First-principles data

crystal  symmetry  system  functional  result
Al4Sb3As  P-43m, cubic  Ir_Al, ordered alloy  r2SCAN+rVV10  Bader charge of the Ir atom in charge state +2 -0.52 e; Bader charge of the Ir atom in charge state +1 -0.52 e
trigonal yttrium oxyfluoride  -  Ir_Y  r²SCAN  Bader charge of the Ir atom in charge state -2 0.47 e
AlGaSb2  P-4m2, tetragonal  Ir_Al, ordered alloy  r2SCAN+rVV10  Bader charge of the Ir atom in charge state +1 -0.68 e